Computed values

1. intermetallic ScPtCu4 (#216): DFT (r2SCAN) net spin moment 0.00 μB per atom
2. InSn2Cl5 (I4/mcm): DFT (r2SCAN) net spin moment 0.00 μB per atom